Relaxed structures from a DFT study of Zn on Hf's site near the interface of amorphous HfO2 on amorphous InGa3Zn2O8

They can include metastable forms and reference structures, such as a clean host or a free molecule. Learned potentials proposed many of the starting structures, and made any amorphous part.

A periodic cell (Ga30Hf39In10O160Zn21), relaxed in r2SCAN:
260
Lattice="11 0 0 0 11 0 0 0 25.96" pbc="T T T"
Ga 0.902 4.833 0.13
O 0.545 1.316 0.462
Ga 1.838 9.382 0.547
O 4.519 0.014 0.669
O 4.525 5.739 0.729
O 0.695 7.958 0.668
O 10.262 5.877 0.934
O 3.511 8.482 0.903
Zn 4.744 1.944 0.986
In 9.713 2.438 1.093
O 7.561 9.983 1.376
O 1.843 5.468 1.649
Zn 7.179 0.862 1.705
O 7.193 5.874 1.698
Zn 7.092 7.963 1.772
In 9.716 9.857 1.847
O 0.987 10.316 1.954
O 6.211 2.642 2.148
Zn 5.705 4.601 2.065
Ga 4.547 9.78 2.083
Ga 1.373 1.278 2.159
O 3.14 2.006 2.175
Ga 0.524 6.754 2.193
O 0.586 3.025 2.435
In 3.471 6.773 2.422
O 9.001 7.817 2.36
O 9.271 0.874 2.506
O 8.888 3.733 2.548
Ga 8.919 5.619 2.506
Zn 2.607 3.833 2.692
O 5.251 8.079 2.864
O 5.771 0.092 3.059
O 1.7 7.835 3.122
O 4.232 4.902 3.366
O 3.335 10.165 3.433
O 10.604 5.816 3.538
Zn 7.559 2.871 3.627
Zn 4.044 1.005 3.705
Ga 1.498 9.636 3.716
Ga 0.165 4.092 3.905
O 10.278 9.65 4.013
O 1.167 0.741 4.075
O 8.186 6.037 4.285
In 10.077 0.804 4.515
In 9.055 7.944 4.503
Ga 6.76 10.648 4.519
O 1.902 4.278 4.583
Ga 5.445 7.872 4.714
O 7.096 8.88 4.738
O 3.479 6.914 4.869
O 8.024 0.976 4.981
O 10.228 2.98 5.043
O 6.611 3.545 5.111
Ga 3.475 5.061 5.155
O 3.684 1.96 5.275
Ga 7.222 5.183 5.546
O 1.622 9.309 5.58
O 5.89 6.42 5.716
O 5.873 0.239 6.024
In 1.902 1.24 6.021
Ga 2.763 8.024 6.131
Zn 5.062 2.897 6.17
O 4.575 8.688 6.361
O 9.741 7.895 6.467
O 10.817 0.33 6.567
Zn 0.01 9.324 6.664
Ga 7.456 1.119 6.796
Ga 10.441 3.396 6.813
O 4.076 4.528 6.84
Ga 4.738 10.372 7.141
O 1.058 2.656 7.316
O 10.532 5.143 7.308
O 7.936 5.191 7.277
O 3.025 0.009 7.401
Zn 5.664 7.222 7.411
O 6.302 2.335 7.594
O 9.088 2.312 7.587
Ga 9.123 6.611 7.627
O 2.039 7.432 7.715
O 8.308 10.756 7.806
Ga 9.931 0.62 8.221
O 7.404 7.644 8.238
Zn 0.936 5.879 8.273
In 7.695 3.612 8.681
O 0.384 9.818 8.66
O 5.765 10.404 8.658
Ga 4.208 4.665 8.772
O 4.551 6.654 8.886
Ga 7.451 9.414 8.866
Ga 2.187 10.331 8.902
Zn 1.769 2.653 9.021
Zn 5.453 1.563 9.197
O 3.771 2.866 9.155
O 10.205 6.899 9.218
Ga 2.857 7.389 9.451
O 6.01 4.619 9.595
O 2.375 5.463 9.597
O 3.46 9.178 9.577
O 1.943 0.772 9.973
Ga 10.722 8.684 10.014
O 9.913 1.006 10.05
O 7.177 2.041 10.09
O 8.952 9.325 10.133
In 6.328 6.64 10.191
O 8.87 4.156 10.446
O 6.435 8.826 10.494
O 1.344 7.839 10.604
Ga 4.882 9.905 10.643
Ga 9.563 5.867 10.683
O 4.835 0.731 10.799
O 1.15 3.14 10.767
Ga 8.311 0.926 11.022
Zn 0.491 0.435 11.152
In 3.288 2.006 11.226
O 8.153 6.852 11.192
Ga 1.849 4.813 11.41
Zn 7.217 3.472 11.546
O 3.544 4.035 11.697
O 10.984 5.321 11.688
Ga 7.967 8.799 11.691
O 5.062 6.706 11.861
O 0.078 9.601 11.866
In 10.269 3.145 12.026
O 7.711 10.669 12.221
O 4.544 9.413 12.378
O 8.332 2.104 12.506
Ga 4.731 5.082 12.531
Ga 1.133 8.043 12.496
O 10.952 1.285 12.815
O 2.109 6.321 12.825
O 2.776 0.924 12.924
O 6.248 4.159 12.964
Zn 5.686 8.075 13.176
O 1.268 3.707 13.34
O 10.585 7.402 13.401
O 7.591 8.226 13.38
Zn 10.356 10.411 13.476
Zn 3.455 10.222 13.63
O 9.696 4.207 13.808
Hf 0.25 5.515 13.878
O 2.11 8.627 14.046
Hf 7.405 0.81 14.093
Hf 1.526 1.919 14.115
O 4.306 5.252 14.379
Zn 8.921 7.426 14.531
O 5.714 2.037 14.688
Hf 3.172 6.926 14.711
O 8.915 10.679 14.747
O 4.909 7.957 14.947
Hf 5.763 4.032 15.036
O 0.534 10.828 15.057
O 8.443 2.137 15.348
O 6.111 10.622 15.256
O 1.658 5.671 15.376
O 2.996 2.427 15.489
O 3.305 10.574 15.525
O 7.348 5.077 15.588
O 10.072 5.962 15.617
O 0.339 2.237 15.75
Hf 9.151 4.08 15.822
Hf 9.921 0.856 16.127
Hf 4.587 1.008 16.103
O 7.945 7.91 16.129
Hf 1.567 9.478 16.155
Hf 6.141 8.871 16.417
O 2.696 7.686 16.597
O 10.986 8.125 16.705
O 5.407 3.935 17.009
Hf 1.815 3.014 17.145
O 10.954 4.142 17.073
Hf 0.692 6.226 17.1
O 5.473 7.177 17.529
O 10.095 10.387 17.514
O 5.93 1.203 17.599
O 8.436 4.262 17.715
Hf 9.106 8.498 17.709
Hf 6.855 5.623 17.798
O 9.5 1.83 17.906
O 3.485 1.895 17.88
O 4.922 9.701 17.915
O 7.468 9.698 17.881
O 2.118 10.133 17.885
O 2.184 4.838 18.019
Hf 3.682 8.064 18.439
O 1.028 1.817 18.547
O 8.251 6.854 18.652
Hf 5.265 2.85 18.797
Hf 10.064 3.634 18.921
O 10.75 5.772 18.916
O 1.646 7.506 18.968
Hf 6.377 10.935 19.21
Hf 10.035 0.405 19.282
Hf 2.649 0.531 19.315
O 6.053 4.78 19.399
O 10.143 8.447 19.538
O 3.831 6.464 19.684
O 6.899 2.093 19.788
Hf 1.764 5.598 19.947
O 4.61 0.935 19.975
O 3.232 9.419 20.076
O 8.313 10.796 20.102
O 8.828 4.526 20.238
O 0.768 10.801 20.172
O 4.16 3.451 20.413
O 0.698 3.892 20.351
O 9.821 2.075 20.487
Hf 9.466 6.488 20.459
Hf 1.007 8.779 20.51
O 6.108 9.714 20.902
O 2.345 1.617 21.126
Hf 4.741 5.322 21.179
Hf 7.632 3.224 21.285
O 0.428 6.795 21.255
O 7.999 7.629 21.279
Hf 0.523 2.236 21.596
O 10.174 9.358 21.698
O 2.652 5.601 21.761
Hf 8.068 9.59 21.792
Hf 4.359 9.039 21.868
Hf 4.193 2.014 21.99
O 6.647 4.877 21.957
O 5.278 7.163 22.038
O 2.298 8.451 22.146
O 9.174 5.68 22.427
O 6.222 2.148 22.495
O 4.245 10.961 22.496
O 4.252 3.984 22.88
Hf 7.25 6.626 22.931
O 8.696 2.822 22.964
Hf 1.621 6.791 23.078
O 0.4 0.869 23.225
O 0.484 3.417 23.172
O 8.631 10.712 23.439
O 7.208 8.64 23.494
Zn 10.641 10.119 23.46
Hf 9.671 4.389 23.91
O 0.255 8.274 23.865
O 3.203 1.733 23.972
O 4.296 8.941 24.024
Hf 7.122 2.187 24.391
O 3.113 6.36 24.407
O 0.342 5.801 24.486
O 5.815 5.932 24.463
O 6.141 0.306 24.614
Hf 4.029 10.909 24.553
Hf 1.257 2.001 24.681
O 8.545 6.452 24.676
Hf 4.115 4.453 24.767
O 8.066 3.878 25.127
Hf 7.544 9.919 25.114
O 2.132 10.524 25.145
Hf 4.657 7.445 25.329
Hf 10.197 7.44 25.341
O 5.428 2.992 25.383
O 10.696 3.479 25.538
O 2.334 3.75 25.459
O 9.474 9.32 25.7
Zn 7.227 5.468 25.799
O 8.17 1.247 25.935
O 6.359 8.323 25.945

A periodic cell (Ga30Hf39In10O160Zn21), relaxed in r2SCAN:
260
Lattice="11 0 0 0 11 0 0 0 25.96" pbc="T T T"
O 8.182 1.161 0.006
O 6.296 8.398 0.022
Ga 0.864 4.867 0.142
O 0.637 1.328 0.401
Ga 1.796 9.326 0.544
O 4.502 5.728 0.731
O 0.572 7.976 0.743
O 4.208 10.986 0.697
Zn 4.724 1.907 0.933
O 10.239 5.856 0.935
O 3.452 8.44 0.907
In 9.723 2.408 1.079
O 7.545 9.979 1.449
O 7.17 5.827 1.645
Zn 7.187 0.874 1.736
O 1.811 5.473 1.668
Zn 7.054 7.927 1.771
In 9.714 9.818 1.839
O 1.013 10.326 1.929
Ga 1.393 1.271 2.137
Zn 5.678 4.567 2.055
Ga 4.475 9.757 2.104
O 3.142 2.023 2.188
O 6.188 2.603 2.156
Ga 0.488 6.748 2.231
O 8.961 7.78 2.35
O 0.561 3.001 2.413
In 3.445 6.752 2.439
O 9.313 0.85 2.488
O 8.872 3.705 2.53
Ga 8.882 5.595 2.487
Zn 2.595 3.831 2.692
O 5.216 8.056 2.862
O 5.716 0.071 3.03
O 1.68 7.826 3.141
O 4.222 4.89 3.372
O 10.562 5.792 3.545
O 3.318 10.137 3.496
Zn 7.542 2.869 3.625
Zn 4.026 1.006 3.703
Ga 1.474 9.63 3.722
Ga 0.142 4.066 3.888
O 10.28 9.615 3.986
O 1.156 0.725 4.066
O 8.134 6.019 4.256
In 10.068 0.784 4.501
In 9.027 7.92 4.491
Ga 6.724 10.628 4.483
O 1.877 4.274 4.571
Ga 5.42 7.852 4.715
O 7.071 8.864 4.721
O 8.005 0.948 4.947
O 3.462 6.894 4.876
O 10.213 2.961 5.035
O 6.596 3.525 5.116
Ga 3.454 5.041 5.16
O 3.662 1.953 5.28
Ga 7.2 5.168 5.544
O 1.6 9.3 5.593
O 5.877 6.409 5.727
O 5.859 0.225 6.001
In 1.888 1.202 6.017
Ga 2.746 8.016 6.13
Zn 5.044 2.879 6.178
O 4.563 8.671 6.361
O 9.721 7.875 6.451
O 10.796 0.306 6.553
Zn 10.991 9.3 6.673
Ga 7.443 1.097 6.77
Ga 10.438 3.382 6.803
O 4.06 4.513 6.844
Ga 4.734 10.358 7.13
O 1.043 2.62 7.314
O 10.532 5.125 7.309
O 7.935 5.175 7.265
Zn 5.657 7.219 7.418
O 3.023 10.992 7.4
O 6.299 2.312 7.585
O 9.078 2.299 7.569
Ga 9.118 6.595 7.623
O 2.035 7.417 7.718
O 8.3 10.743 7.794
Ga 9.919 0.616 8.207
O 7.403 7.63 8.242
Zn 0.933 5.865 8.279
O 5.764 10.388 8.644
In 7.693 3.596 8.671
O 0.387 9.806 8.656
Ga 4.207 4.656 8.778
O 4.552 6.644 8.895
Ga 7.45 9.404 8.864
Ga 2.19 10.317 8.904
Zn 1.774 2.642 9.012
Zn 5.46 1.537 9.189
O 3.775 2.854 9.152
O 10.205 6.892 9.209
Ga 2.855 7.377 9.452
O 6.016 4.611 9.591
O 2.376 5.451 9.599
O 3.461 9.165 9.585
O 1.952 0.763 9.968
O 9.912 0.999 10.036
Ga 10.725 8.678 10.014
O 7.178 2.034 10.086
O 8.955 9.32 10.132
In 6.334 6.632 10.195
O 8.874 4.153 10.437
O 6.44 8.822 10.495
O 1.342 7.829 10.603
Ga 9.568 5.864 10.679
Ga 4.881 9.889 10.654
O 4.841 0.714 10.794
O 1.157 3.132 10.759
Ga 8.315 0.922 11.018
Zn 0.491 0.441 11.137
In 3.299 1.999 11.217
O 8.16 6.849 11.194
Ga 1.859 4.799 11.418
Zn 7.22 3.468 11.538
O 3.563 4.031 11.689
O 10.992 5.32 11.683
Ga 7.973 8.796 11.694
O 5.082 6.702 11.875
O 0.097 9.606 11.863
In 10.275 3.15 12.02
O 7.712 10.669 12.219
O 4.551 9.399 12.389
O 8.346 2.104 12.498
Ga 4.742 5.076 12.538
Ga 1.151 8.047 12.496
O 10.971 1.293 12.805
O 2.129 6.329 12.824
O 2.801 0.929 12.928
O 6.264 4.157 12.966
Zn 5.705 8.072 13.192
O 1.296 3.72 13.32
O 10.603 7.408 13.402
O 7.611 8.226 13.387
Zn 10.393 10.418 13.475
Zn 3.473 10.227 13.64
O 9.719 4.211 13.807
Hf 0.271 5.524 13.873
Hf 7.423 0.808 14.091
Hf 1.543 1.931 14.102
O 2.123 8.633 14.057
O 4.332 5.254 14.39
Zn 8.942 7.434 14.547
O 5.734 2.042 14.694
Hf 3.198 6.934 14.714
O 8.948 10.689 14.733
Hf 5.8 4.039 15.038
O 4.935 7.964 14.968
O 0.582 10.861 15.053
O 8.454 2.144 15.337
O 6.143 10.625 15.269
O 1.684 5.673 15.37
O 3.004 2.422 15.49
O 3.341 10.569 15.539
O 7.385 5.079 15.59
O 10.101 5.962 15.615
O 0.334 2.285 15.717
Hf 9.192 4.075 15.821
Hf 9.949 0.876 16.109
Hf 4.616 1.011 16.106
O 7.98 7.923 16.155
Hf 1.586 9.488 16.162
Hf 6.181 8.877 16.439
O 2.715 7.688 16.6
O 0.014 8.133 16.705
O 5.446 3.95 17.021
Hf 1.836 3.029 17.133
O 10.988 4.158 17.083
Hf 0.718 6.237 17.092
O 5.505 7.172 17.532
O 10.153 10.4 17.485
O 5.944 1.19 17.613
O 8.472 4.285 17.717
Hf 9.151 8.521 17.741
Hf 6.884 5.624 17.809
O 9.528 1.848 17.879
O 3.514 1.917 17.88
O 7.517 9.725 17.908
O 2.175 10.119 17.895
O 2.215 4.853 18.016
O 4.973 9.685 17.958
Hf 3.712 8.07 18.437
O 1.063 1.801 18.511
O 8.263 6.877 18.68
Hf 5.29 2.844 18.794
Hf 10.087 3.664 18.92
O 10.776 5.803 18.915
O 1.68 7.526 18.979
Hf 10.079 0.418 19.253
Hf 2.681 0.543 19.303
Hf 6.429 10.944 19.258
O 6.131 4.752 19.431
O 10.16 8.511 19.568
O 3.872 6.46 19.676
O 6.931 2.088 19.773
Hf 1.788 5.626 19.931
O 4.63 0.944 19.985
O 3.261 9.404 20.101
O 8.383 10.819 20.139
O 8.868 4.561 20.248
O 0.804 10.818 20.163
O 0.741 3.911 20.334
O 9.883 2.091 20.427
O 4.206 3.473 20.424
Hf 9.476 6.555 20.455
Hf 1.017 8.8 20.508
O 6.166 9.784 20.987
O 2.362 1.646 21.105
Hf 7.59 3.311 21.236
Hf 4.752 5.349 21.203
O 0.44 6.834 21.258
O 8.089 7.763 21.334
Hf 0.538 2.261 21.561
O 2.679 5.645 21.748
Hf 4.407 9.082 21.857
Hf 8.224 9.758 21.926
Hf 4.19 2.045 22.002
O 6.65 4.942 21.985
O 5.331 7.219 22.031
O 10.285 9.566 21.96
O 2.245 8.537 22.214
O 9.172 5.743 22.412
O 6.202 2.19 22.464
O 4.221 10.993 22.516
O 8.728 2.867 22.836
O 4.228 3.997 22.89
Hf 7.294 6.703 22.928
O 0.46 3.457 23.142
Hf 1.631 6.784 23.093
O 0.469 0.908 23.208
O 8.118 0.143 23.459
Zn 0.492 10.03 23.49
O 7.457 8.678 23.608
Hf 9.628 4.405 23.886
O 3.163 1.725 24.024
O 0.317 8.197 23.959
O 4.365 8.941 24.006
Hf 7.224 2 24.255
O 3.111 6.388 24.405
O 0.316 5.798 24.481
O 5.818 5.962 24.472
Hf 3.959 10.882 24.554
Hf 1.243 2.149 24.662
O 8.537 6.328 24.691
O 5.97 0.333 24.807
Hf 4.155 4.442 24.797
O 1.98 10.258 24.941
O 8.057 3.736 25.055
Hf 7.512 9.98 25.21
Hf 4.644 7.439 25.341
O 5.42 2.998 25.4
Hf 10.128 7.424 25.362
O 10.668 3.496 25.528
O 2.322 3.821 25.453
O 9.423 9.308 25.699
Zn 7.189 5.293 25.765

A periodic cell (Ga30Hf39In10O160Zn21, charge -1, net moment 1 μB), relaxed in r2SCAN:
260
Lattice="11 0 0 0 11 0 0 0 25.96" pbc="T T T"
O 6.289 8.404 0.019
Ga 0.867 4.894 0.138
O 0.672 1.337 0.384
Ga 1.822 9.327 0.564
O 4.493 5.73 0.728
O 0.634 7.937 0.65
O 4.168 10.986 0.724
Zn 4.736 1.891 0.942
O 10.231 5.866 0.926
O 3.469 8.432 0.933
In 9.739 2.415 1.067
O 7.566 9.992 1.462
O 7.166 5.831 1.648
Zn 7.214 0.897 1.726
O 1.8 5.478 1.68
Zn 7.056 7.947 1.782
In 9.692 9.844 1.846
O 0.99 10.321 1.923
Zn 5.67 4.569 2.048
Ga 1.397 1.27 2.127
Ga 4.472 9.763 2.121
O 3.141 2.028 2.198
O 6.179 2.613 2.16
Ga 0.458 6.766 2.204
O 0.564 3 2.406
In 3.427 6.758 2.447
O 9.013 7.781 2.352
O 9.34 0.879 2.493
O 8.883 3.715 2.525
Ga 8.879 5.603 2.48
Zn 2.589 3.834 2.688
O 5.211 8.052 2.877
O 5.693 0.064 3.039
O 1.643 7.841 3.121
O 4.212 4.896 3.373
O 10.562 5.793 3.541
O 3.296 10.129 3.507
Zn 7.534 2.891 3.602
Zn 4.016 1 3.705
Ga 1.454 9.638 3.727
Ga 0.135 4.07 3.873
O 10.278 9.638 4.007
O 1.157 0.731 4.067
O 8.131 6.033 4.257
In 10.069 0.804 4.501
In 9.043 7.924 4.483
Ga 6.728 10.628 4.465
O 1.867 4.257 4.579
Ga 5.433 7.857 4.716
O 7.082 8.865 4.726
O 3.434 6.888 4.874
O 8.008 0.941 4.95
O 10.211 2.971 5.035
O 6.605 3.531 5.113
Ga 3.439 5.037 5.156
O 3.669 1.951 5.287
Ga 7.199 5.176 5.539
O 1.588 9.297 5.599
O 5.865 6.408 5.728
O 5.861 0.215 5.993
In 1.89 1.216 6.014
Ga 2.737 8.015 6.127
Zn 5.052 2.887 6.167
O 4.556 8.667 6.356
O 9.719 7.881 6.454
O 10.8 0.321 6.563
Zn 10.978 9.316 6.67
Ga 7.435 1.087 6.761
Ga 10.442 3.392 6.799
O 4.057 4.515 6.842
Ga 4.731 10.357 7.119
O 1.048 2.636 7.314
O 10.529 5.134 7.312
O 7.931 5.182 7.264
Zn 5.652 7.223 7.417
O 3.022 10.993 7.398
O 6.303 2.31 7.577
O 9.086 2.311 7.574
Ga 9.114 6.6 7.622
O 2.037 7.416 7.722
O 8.301 10.751 7.801
Ga 9.916 0.633 8.207
O 7.398 7.633 8.243
Zn 0.931 5.871 8.28
O 5.763 10.379 8.631
In 7.689 3.595 8.664
O 0.389 9.805 8.66
Ga 4.206 4.654 8.771
O 4.549 6.644 8.896
Ga 7.443 9.408 8.864
Ga 2.19 10.318 8.901
Zn 1.773 2.647 9.014
Zn 5.461 1.524 9.179
O 3.77 2.858 9.153
O 10.202 6.897 9.21
Ga 2.854 7.378 9.455
O 6.014 4.611 9.586
O 2.373 5.452 9.603
O 3.457 9.166 9.592
O 1.952 0.765 9.967
O 9.912 1.002 10.041
Ga 10.722 8.681 10.014
O 7.18 2.036 10.081
O 8.951 9.322 10.137
In 6.331 6.632 10.193
O 8.873 4.154 10.434
O 6.434 8.823 10.496
O 1.338 7.827 10.604
Ga 9.565 5.864 10.677
Ga 4.872 9.885 10.675
O 4.842 0.708 10.79
O 1.147 3.134 10.76
Ga 8.309 0.922 11.014
Zn 0.492 0.444 11.137
In 3.309 1.994 11.21
O 8.156 6.847 11.191
Ga 1.856 4.798 11.418
Zn 7.218 3.464 11.531
O 3.558 4.024 11.694
O 10.989 5.324 11.684
Ga 7.966 8.795 11.695
O 5.087 6.691 11.876
O 0.101 9.608 11.862
In 10.27 3.149 12.014
O 7.694 10.673 12.214
O 4.537 9.382 12.399
O 8.348 2.102 12.496
Ga 4.742 5.068 12.536
Ga 1.155 8.047 12.496
O 10.975 1.294 12.807
O 2.13 6.329 12.82
O 2.807 0.933 12.93
O 6.26 4.14 12.964
Zn 5.71 8.067 13.2
O 1.3 3.727 13.32
O 10.606 7.412 13.402
O 7.616 8.234 13.389
Zn 10.402 10.411 13.476
Zn 3.473 10.226 13.649
O 9.722 4.207 13.803
Hf 0.27 5.528 13.872
Hf 7.42 0.802 14.084
Hf 1.546 1.938 14.095
O 2.123 8.632 14.059
O 4.333 5.25 14.389
Zn 8.939 7.436 14.546
O 5.729 2.033 14.69
Hf 3.203 6.937 14.71
O 8.948 10.685 14.723
Hf 5.796 4.031 15.038
O 4.942 7.959 14.976
O 0.585 10.85 15.054
O 8.452 2.139 15.328
O 6.146 10.62 15.278
O 1.685 5.682 15.365
O 3.002 2.417 15.497
O 7.381 5.069 15.585
O 10.099 5.954 15.614
O 3.343 10.565 15.554
O 0.335 2.276 15.71
Hf 9.193 4.068 15.817
Hf 9.948 0.869 16.099
Hf 4.616 1.009 16.11
O 7.98 7.918 16.159
Hf 1.584 9.48 16.173
Hf 6.188 8.871 16.446
O 2.73 7.691 16.594
O 0.02 8.122 16.698
O 5.441 3.923 17.018
Hf 1.83 3.004 17.14
O 10.991 4.144 17.078
Hf 0.721 6.224 17.095
O 5.507 7.158 17.53
O 10.156 10.395 17.475
O 5.944 1.177 17.617
O 8.47 4.28 17.706
Hf 9.161 8.515 17.745
Hf 6.888 5.613 17.812
O 9.525 1.849 17.863
O 3.508 1.898 17.89
O 7.525 9.726 17.914
O 2.156 10.106 17.914
O 2.222 4.83 18.002
O 4.983 9.667 17.979
Hf 3.726 8.044 18.437
O 1.054 1.751 18.505
O 8.257 6.871 18.678
Hf 5.287 2.833 18.803
Hf 10.08 3.666 18.921
O 10.773 5.785 18.907
O 1.692 7.488 18.948
Hf 10.09 0.426 19.237
Hf 2.68 0.529 19.325
Hf 6.44 10.945 19.257
O 6.13 4.736 19.426
O 10.182 8.482 19.54
O 3.875 6.437 19.675
O 6.938 2.071 19.77
Hf 1.794 5.596 19.927
O 4.632 0.929 19.983
O 3.253 9.385 20.102
O 8.862 4.559 20.241
O 0.77 10.786 20.199
O 8.417 10.798 20.158
O 0.751 3.889 20.307
O 9.885 2.092 20.418
O 4.204 3.464 20.429
Hf 9.473 6.556 20.453
Hf 1.042 8.76 20.477
O 6.176 9.805 21.019
O 2.354 1.642 21.104
Hf 7.598 3.299 21.242
Hf 4.753 5.34 21.217
O 0.456 6.816 21.227
O 8.084 7.758 21.335
Hf 0.526 2.264 21.585
O 2.672 5.633 21.749
Hf 4.381 9.07 21.891
Hf 8.103 9.75 21.942
Hf 4.188 2.041 22.021
O 6.655 4.935 21.982
O 5.328 7.218 22.019
O 10.348 9.504 21.955
O 2.259 8.519 22.217
O 9.181 5.75 22.41
O 6.206 2.183 22.457
O 4.209 10.991 22.522
O 8.758 2.859 22.818
O 4.234 3.999 22.892
Hf 7.308 6.688 22.936
O 0.477 3.511 23.122
Hf 1.623 6.769 23.087
O 0.495 0.947 23.217
O 8.115 0.124 23.447
Zn 0.564 10.063 23.534
O 7.442 8.665 23.615
O 0.163 8.191 23.792
Hf 9.638 4.417 23.876
O 3.175 1.733 24.032
O 4.385 8.948 24.008
Hf 7.255 1.975 24.256
O 3.109 6.415 24.391
O 0.324 5.822 24.487
O 5.819 5.962 24.47
Hf 3.974 10.891 24.581
Hf 1.252 2.188 24.657
O 8.535 6.329 24.697
Hf 4.171 4.452 24.808
O 5.975 0.349 24.854
O 2.03 10.205 24.945
O 8.049 3.749 25.012
Hf 7.505 9.987 25.235
Hf 10.117 7.447 25.335
O 5.416 3.011 25.418
O 2.329 3.853 25.449
Hf 4.656 7.446 25.354
O 10.675 3.515 25.521
O 9.431 9.318 25.7
Zn 7.196 5.287 25.773
O 8.226 1.191 25.945
